The (112̄0) face of rhombohedral Sr₄HgPb₂ intermetallic [R3̄m] (8.5 Å thick layer) was studied in HSE06 (remark: doubtful: it includes the strain energy of another functional's geometry), where its surface energy equals 0.56 J/m2. Within r2SCAN, the orthorhombic lanthanum boride La₃B₄ (100) surface [Immm] (7.9 Å thick layer) is found to have a surface energy of 1.46 J/m2. Within PBEsol+SOC, the tetragonal lutetium manganese germanide LuMn₂Ge₂ (100) surface [I4/mmm] (3.8 Å thick layer) is found to have a surface energy of 1.84 J/m2. Within PET-OMat-S (machine-learned potential), the (001) face of orthorhombic NbRhPt₃ intermetallic [Cmcm] (3.9 Å thick layer) is found to have a surface energy of 2.15 J/m2. The (010) face of orthorhombic AuAg₄In intermetallic [Cmmm] (12.5 Å thick layer) was studied in LDA (remark: doubtful: it includes the strain energy of another functional's geometry), where its surface energy equals 1.50 J/m2. the monoclinic TiTa₂Ge₃Si₃ (001) surface [C2] (6.7 Å thick layer) was studied in PBEsol, where its surface energy equals 2.36 J/m2. The (110) face of orthorhombic NbMo₂Pt intermetallic [Ama2] (6.1 Å thick layer) was studied in r2SCAN, where its surface energy equals 2.76 J/m2. The (110) face of tetragonal NbRu₂RhAl₂ intermetallic [P4mm] (4.3 Å thick layer) was studied in HSE06 (remark: doubtful: it includes the strain energy of another functional's geometry), where its surface energy equals 2.36 J/m2.